Computed values

vdW-DF run on Ca2YAgSe4 (P2/m) finished: formation energy from the elements = -1.73 eV/atom
r2SCAN run on Ca2Pt2SiGe5 (Amm2) finished: formation energy from the elements = -0.61 eV/atom
LDA run on Sr6Pt2Pd (No. 162) (remark: doubtful: it includes the strain energy of another functional's geometry) finished: formation energy from the elements = -0.49 eV/atom
rVV10 run on LaY3Zn3Ga (No. 160) (remark: doubtful: it includes the strain energy of another functional's geometry) finished: formation energy from the elements = -0.41 eV/atom
PBEsol run on CdHg2S3 (No. 36) finished: formation energy from the elements = -0.32 eV/atom
LDA run on Fe2Ir (C2/m) (remark: doubtful: it includes the strain energy of another functional's geometry) finished: formation energy from the elements = 0.13 eV/atom
HSE06 run on V8Cr3W (No. 12) finished: formation energy from the elements = 0.21 eV/atom
LDA run on BaPdS2 (No. 63) (remark: doubtful: it includes the strain energy of another functional's geometry) finished: formation energy from the elements = -1.36 eV/atom
r2SCAN run on Ir4SiGe (No. 31) finished: formation energy from the elements = -0.28 eV/atom
HSE06+D3(BJ) run on Sn2Se3 (No. 166) (remark: doubtful: it includes the strain energy of another functional's geometry) finished: formation energy from the elements = -0.42 eV/atom
r2SCAN+D3(BJ) run on Ti2PS2 (R-3m), sheet, 1 layer finished: formation energy from the elements = -1.39 eV/atom
PET-OMat-S+D3(BJ) (machine-learned potential) run on HfSn2S4Se2 (No. 12), sheet, thickness 1 layer finished: formation energy from the elements = -0.71 eV/atom
PBEsol run on BeSeO (No. 198) finished: formation energy from the elements = -0.77 eV/atom
PET-OMat-S (machine-learned potential) run on HfNb6Mo2 (No. 12) finished: formation energy from the elements = -0.04 eV/atom
PET-OMat-S (machine-learned potential) run on Ta5Nb3Ru (No. 44) finished: formation energy from the elements = -0.12 eV/atom
PET-OMat-S (machine-learned potential) run on InCrS3 (Cmc21), sheet, 1 layer (remark: doubtful: it includes the strain energy of another functional's geometry) finished: formation energy from the elements = -0.57 eV/atom